Computed values

We ran r2SCAN meta-GGA on a wurtzite MgSe(11-20) slab (6.3 Å slab) and found that its EA is 2.89 eV.